PBEsol run on tricobalt tellurate (R3), Sr substitutional on Co (site 3 of 3), 1-in-12 replacement (remark: not the ground state) finished: lattice constant a = 5.221 Å, lattice constant c = 13.71 Å, mean distance from the doped site to its 6 nearest neighbours = 2.451 Å, change in volume per atom = 3.058 %
r2SCAN run on Ba4MgAg2 (P63/mmc) finished: lattice constant a = 6.030 Å, lattice constant c = 17.85 Å
PBEsol run on Co5Cu3 (Fmm2) finished: lattice constant a = 4.931 Å, lattice constant b = 8.135 Å, lattice constant c = 8.583 Å
r2SCAN run on β-MoSi2 (P6222), Au substituting for Si, 1 in 18 finished: lattice constant a = 4.651 Å, lattice constant c = 6.534 Å, mean distance from the doped site to its 10 nearest neighbours = 2.669 Å, change in volume per atom = 2.212 %
r2SCAN run on MgY2GeO6 (R-3) finished: lattice constant a = 5.422 Å, lattice constant c = 12.88 Å
r2SCAN run on TiMo7 (P4/mmm) finished: lattice constant a = 4.450 Å, lattice constant c = 6.301 Å
HSE06 run on NaZnSO4F (C2/c), N substitutional on O (site 2 of 2), 1-in-16 replacement finished: lattice constant a = 6.739 Å, lattice constant b = 8.682 Å, lattice constant c = 7.154 Å, mean distance from the doped site to its nearest neighbour = 1.570 Å, change in volume per atom = 0.944 %
r2SCAN run on Ga3P2As (C2/m), Sb substitutional on As, 1-in-6 replacement finished: lattice constant a = 13.16 Å, lattice constant b = 3.916 Å, lattice constant c = 11.13 Å, mean distance from the doped site to its 4 nearest neighbours = 2.567 Å, change in volume per atom = 1.379 %
PBEsol run on Nb2Ir9Rh (P4/mmm), Au substitutional on Rh, 1-in-4 replacement finished: lattice constant a = 3.867 Å, lattice constant c = 11.62 Å, mean distance from the doped site to its 12 nearest neighbours = 2.779 Å, change in volume per atom = 0.500 %
r2SCAN run on NbV2 (P63/mmc), Ti substitutional on vanadium (6-fold site), 1-in-24 replacement finished: lattice constant a = 5.083 Å, lattice constant c = 8.122 Å, mean distance from the doped site to its 6 nearest neighbours = 2.562 Å, change in volume per atom = 0.501 %
r2SCAN run on Sc4WRu5 (P4/mmm) finished: lattice constant a = 3.156 Å, lattice constant c = 16.05 Å, density = 9.026 g/cm³, mean distance to the nearest neighbour = 2.700 Å, shortest distance between two atoms = 2.670 Å
r2SCAN run on magnesium sesquicarbide (Pnnm), Na substitutional on Mg, 1-in-16 replacement finished: lattice constant a = 5.303 Å, lattice constant b = 6.489 Å, lattice constant c = 3.693 Å, mean distance from the doped site to its 5 nearest neighbours = 2.486 Å, change in volume per atom = 1.420 %
r2SCAN run on In2GaN3 (Cc) finished: lattice constant a = 10.28 Å, lattice constant b = 5.941 Å, lattice constant c = 6.469 Å
r2SCAN run on NbWGe2Si2 (P4mm) finished: lattice constant a = 3.292 Å, lattice constant c = 8.197 Å
r2SCAN run on Pd8Zn2P (P4/mmm), Hg substitutional on Zn, 1-in-8 replacement finished: lattice constant a = 3.888 Å, lattice constant c = 10.78 Å, mean distance from the doped site to its 12 nearest neighbours = 2.826 Å, change in volume per atom = 1.017 %
r2SCAN+D3(BJ) run on InSiTe3 (P-31m) finished: lattice constant a = 7.083 Å, lattice constant c = 7.221 Å
r2SCAN run on TaRhNiZn (I-4m2) finished: lattice constant a = 3.885 Å, lattice constant c = 7.248 Å, density = 12.39 g/cm³, mean distance to the nearest neighbour = 2.656 Å, shortest distance between two atoms = 2.656 Å
r2SCAN run on Pd7BiAs2 (Fmmm), Au substituting for Pd (4-fold site), 1 in 21 finished: lattice constant a = 5.698 Å, lattice constant b = 6.053 Å, lattice constant c = 19.92 Å, mean distance from the doped site to its 4 nearest neighbours = 2.657 Å, change in volume per atom = 0.951 %
r2SCAN+D3(BJ) run on Hf2Zr3Se10 (P-1) finished: lattice constant a = 3.777 Å, lattice constant b = 9.029 Å, lattice constant c = 11.72 Å
r2SCAN run on ZrRuAl (P-62m) finished: lattice constant a = 7.289 Å, lattice constant c = 3.322 Å, density = 7.147 g/cm³, mean distance to the nearest neighbour = 2.662 Å, shortest distance between two atoms = 2.551 Å
r2SCAN run on Ba2Mg2Sb2O (P63/mmc) finished: lattice constant a = 4.790 Å, lattice constant c = 20.21 Å
r2SCAN run on zinc telluride (F-43m), Sc substitutional on Zn, 1-in-16 replacement finished: lattice constant a = 6.159 Å, mean distance from the doped site to its 4 nearest neighbours = 2.820 Å, change in volume per atom = 2.261 %
r2SCAN run on zinc cyanamide (C2), Ca substitutional on Zn, 1-in-8 replacement finished: lattice constant a = 10.42 Å, lattice constant b = 8.864 Å, lattice constant c = 5.475 Å, mean distance from the doped site to its 4 nearest neighbours = 2.336 Å, change in volume per atom = 3.154 %
r2SCAN run on Ca2Pd (P31m), Ag substitutional on Pd (site 2 of 2), 1-in-9 replacement finished: lattice constant a = 8.011 Å, lattice constant c = 4.412 Å, mean distance from the doped site to its 9 nearest neighbours = 3.259 Å, change in volume per atom = 1.323 %